First-principles data

formula  functional  result
the insertion of SiH(OCH3) into H3Si-OH  CCSD(T) at the basis limit  binding energy of the pre-reaction complex 28.85 kJ/mol; ΔE‡ for insertion 0.93 kJ/mol; reaction energy E$_{rxn}$ -187.34 kJ/mol
oxygen on a monolayer of Al on Mo on Al(111)  RPA (GPAW)  incremental adsorption energy of O from 1/2 to 1 ML coverage -5.23 eV